According to PET-MAD-S 1.6 (machine-learned potential), GaAlN2 (Pmn21) has an average volume per atom of 10.9 Å³ per atom.